DFT results

trigonal CoAuCuSn3 (space group P-3m1), (10-10) face, film thickness 10.6 Å
functional: LDA
DOS near EF (about ±0.2 eV): 0.625 states/eV per atom

SrAuBi2 (space group P4/nmm)
functional: vdW-DF3-opt1
DOS near EF (about ±0.2 eV): 0.559 states/eV per atom